First-principles data

## Al [Fm3̄m], freestanding 0.59-nm-diameter nanowire oriented along the [111] direction, 12 atoms per unit cell
r2SCAN results
remark: this method missed its lab check on elements' work functions; partly reconstructed from the ideal cut; counted from a Fermi level inside its gap
workfunction ϕ: 4.17 eV